Formula	Symmetry	Theory	Remark	Highest zone-center phonon [cm-1]
Eu4OBr6	#186	r²SCAN+rVV10	without LO-TO splitting	356
LiYW2O8	P2/c	DFT-r2SCAN	without LO-TO splitting	920